Tl2CdSnTe4 in I-42m by HSE06 → computed minimum direct band gap 0.93 eV, computed Eg (with SOC) 0.70 eV
tetragonal Ag2BiCuSe4 in No. 121 by r²SCAN+rVV10 → magnetic moment 0.00 μB/atom